Calculated properties

When orthorhombic LaBiF₆ (#38) is calculated with r²SCAN (remark: signs depend on the cell's orientation), the second-harmonic coefficient (d31) is -0.75 pm/V, the second-harmonic coefficient (d32) is -0.54 pm/V and the second-harmonic coefficient (d33) is 0.43 pm/V.